DFT results

r²SCAN+rVV10 gives a surface O atom (bonded to 2 Ga and Zn; 3.1 Å below the surface's top heavy atom) of clean surface of InGaZnO₄ in the amorphous phase (remark: one small patch, and a learned potential made the glass) a length of the shortest oxygen–gallium bond of 1.86 Å, a longest O–Ga bond length of 1.95 Å and a length of the O–Zn bond of 1.89 Å.